Simulation summary

(BF$_{3}$)(SOClF)(CF$_{4}$)$_{2}$(011) (space group P1, no. 1) was studied in r2SCAN+D4, where its surface energy equals 0.07 J/m².
Within r2SCAN+rVV10, Ba$_{2}$SbF$_{7}$ (space group P2$_{1}$/c, no. 14) is found to have a density of 5.46 g/cm³, an energy above competing phases of 8 meV/atom and a cohesive energy of 4.92 eV/atom.
Within phonons at Γ and the response to a field (r2SCAN+rVV10), γ′-vanadium pentoxide (space group Pnma, no. 62) (temperature: 900, bands: hse06, carriers: electrons, doping: 19) is found to have a static permittivity, as AMSET was given it of 22.9 and a polar phonon's effective energy of 79 meV.
PbZrTiSnO$_{6}$ (space group R3m, no. 160) was studied in r2SCAN, static, by perturbation theory, where its static d for like polarisations in the best direction equals 18.46 pm/V and its powder's static d equals 11.06 pm/V.
TaVW5Re (space group R3m) (spin-orbit: if heavy) was studied in Eliashberg theory (on r2SCAN's linear response, with PBEsol's spin-orbit correction), where its superconducting temperature by isotropic Eliashberg theory in r2SCAN, with any correction for spin-orbit coupling equals 0.0 K, its superconducting temperature by anisotropic Eliashberg theory in r2SCAN, with any correction for spin-orbit coupling equals 0.0 K, its electron-phonon coupling λ in r2SCAN, with any correction for spin-orbit coupling equals 0.15, its logarithmic mean energy of the phonons that couple in r2SCAN, with any correction for spin-orbit coupling equals 20.2 meV, its Sommerfeld coefficient γ in r2SCAN, with any correction for spin-orbit coupling equals 5.91 mJ/(mol K²) and its product of λ and the phonons' mean square energy equals 75 meV².
Rb2Li2Mg3H5F5 (space group Immm) was studied in HSE06, where its calculated least direct gap equals 5.75 eV and its calculated band gap with spin-orbit coupling equals 4.91 eV.
Within AMSET without the carriers' screening of phonons (r2SCAN's bands fitted to HSE06's, with spin-orbit coupling), CaCd$_{2}$Sb$_{2}$ (space group P-3m1, no. 164) (temperature: 600, bands: hse06, carriers: holes, doping: 19) is found to have a mobility of holes at 600 K by AMSET of 70 cm²/(V s), a mobility of holes at 600 K by AMSET along the second-best axis of 71 cm²/(V s), a share of polar phonons in the pure crystal's scattering of holes at 600 K of 98 %, a rate at which polar phonons scatter holes in the pure crystal at 600 K of 69.9 per ps, a mobility with 10¹⁹ holes per cm³ at 600 K by AMSET of 61 cm²/(V s) and a conductivity with 10¹⁹ holes per cm³ at 600 K by AMSET of 97 S/cm.
Within r²SCAN, Y$_{2}$MgHf$_{6}$O$_{16}$ (space group R-3, no. 148) is found to have a volume of 12.0 Å³ per atom.
sodium auride (space group Fm-3m, no. 225) was studied in r²SCAN, where its density equals 7.06 g/cm³, its energy above competing phases equals 216 meV/atom and its cohesive energy equals 2.38 eV/atom.
Th$_{3}$PaC$_{4}$ (space group Cmmm, no. 65) was studied in r²SCAN, where its density equals 10.92 g/cm³, its energy above competing phases equals 12 meV/atom, its cohesive energy equals 7.28 eV/atom and its states at Fermi level equals 0.50 per eV per atom.
Within HSE06, melilite-type Na$_{2}$LiBe$_{2}$F$_{7}$ is found to have a calculated band gap of 9.44 eV.
Within r²SCAN, monoclinic potassium lutetium tungstate (remark: without LO-TO splitting) is found to have a top optical phonon of 941 cm⁻¹.
Within a fit to the RPA's screening (on r2SCAN's bands), WSi$_{2}$N$_{4}$ (space group P6$_{3}$/mmc, no. 194) is found to have an inverse range of the screening of 1.44 Å⁻¹.
La$_{3}$Au$_{3}$Bi$_{4}$ (space group I-43d, no. 220) (temperature: 900, bands: hse06) was studied in Boltzmann transport at a constant relaxation time (r2SCAN's bands fitted to HSE06's, without spin-orbit coupling), where its Seebeck coefficient without doping at 900 K equals -320 μV/K.
Ga2Al6P6S3 (space group Cmc21) was studied in r2SCANh, where its volume equals 21.1 Å³ per atom.
Within r2SCAN+rVV10, from the Fermi surface, HgSbTeO$_{6}$ (space group P312, no. 149) is found to have a mean plasma frequency of 2.53 eV.
Ba$_{4}$Ca$_{2}$Si$_{6}$O$_{12}$(CN$_{2}$)$_{3}$N$_{2}$ (space group P-1, no. 2) was studied in PBE0, where its net moment equals 0.00 μB per atom.
Within r²SCAN, Ac$_{2}$Ti$_{2}$O$_{7}$ (space group Pnma, no. 62) is found to have a density of 7.52 g/cm³, an energy above competing phases of -20 meV/atom and a cohesive energy of 6.94 eV/atom.
Within r²SCAN, MgHf2RhPd2Sb3 (space group P3m1) is found to have a density of 9.38 g/cm³, an energy above competing phases of 14 meV/atom and a cohesive energy of 4.83 eV/atom.
Ca2Pd4Sn3 (space group Cmce) was studied in r²SCAN, where its energy of formation equals -0.74 eV per atom.
Within r2SCAN with the gap of HSE06, with independent particles, CoBe$_{4}$Al (space group F-43m, no. 216) is found to have a film's extinction coefficient k at 365 nm of 2.69 and a film's refractive index n at 365 nm of 3.85.
TaSiAs (space group P4/nmm) was studied in r²SCAN, where its spin polarisation of the current, negative for the minority spin equals 0.00 %, its lowest plasma frequency of any direction equals 2.59 eV, its highest plasma frequency of any direction equals 3.05 eV, its resistivity times mean free path equals 31.2 10⁻¹⁶ Ω m², its resistivity times mean free path, along the best axis equals 28.6 10⁻¹⁶ Ω m² and its resistivity times mean free path, along the worst axis equals 32.8 10⁻¹⁶ Ω m².
LiY$_{3}$S$_{4}$ (space group Pm-3m, no. 221) was studied in r²SCAN, where its density equals 4.04 g/cm³, its energy above competing phases equals -18 meV/atom, its cohesive energy equals 5.45 eV/atom and its states at Fermi level equals 0.21 per eV per atom.
ZnRh$_{2}$Se$_{4}$ (space group Fd-3m, no. 227) was studied in r²SCAN, where its volume equals 20.4 Å³ per atom.
Within r²SCAN, CuBe (space group P213) is found to have a bulk modulus of 148 GPa.
Within r2SCAN+U, Na2CuTiO4 (space group P-1) is found to have a shear modulus of 64 GPa and a Young's modulus of 160 GPa.
trigonal GaAlSi2As2 (space group P3m1) was studied in an optimally tuned hybrid (PBE-based, with a spin-orbit correction), where its calculated excess of the least direct gap over the band gap, by the optimally tuned hybrid equals 0.35 eV.
Within a model fitted to full electron-phonon transport (PBEsol, on bands fitted to HSE06's, with spin-orbit coupling), AgCu$_{2}$TaTe$_{4}$ (space group P-42m, no. 111) (carriers: holes) is found to have a best power factor with holes, as a mean over directions, by a model fitted to full matrix elements of 28 μW/(cm K²).
Sc$_{6}$Zr$_{2}$C$_{6}$NH (space group Fm-3m, no. 225) (spin-orbit: if heavy) was studied in anisotropic Eliashberg theory in r2SCAN, where its superconducting temperature by anisotropic Eliashberg theory in r2SCAN, with any correction for spin-orbit coupling equals 4.7 K.
Mg$_{6}$B$_{2}$N (space group P-6m2, no. 187) (spin-orbit: if heavy) was studied in anisotropic Eliashberg theory in r2SCAN, where its superconducting temperature by anisotropic Eliashberg theory in r2SCAN, with any correction for spin-orbit coupling equals 51.9 K.
ZrSb$_{4}$O$_{8}$ (space group P-4b2, no. 117) was studied in r2SCAN+rVV10 with the gap of HSE06, with independent particles, where its film's extinction coefficient k at 193 nm equals 1.19 and its film's refractive index n at 193 nm equals 2.22.
L12 TiPd3 (space group Pm-3m) was studied in G₀W₀@r2SCAN, where its lifetime of electrons at 2 eV by G0W0 equals 1.9 fs, its inelastic mean free path of electrons at 2 eV by G0W0 equals 1.4 nm, its inelastic mean free path of electrons at 5 eV by G0W0 equals 1.2 nm, its lifetime of holes at 2 eV by G0W0 equals 16.4 fs and its inelastic mean free path of holes at 2 eV by G0W0 equals 6.3 nm.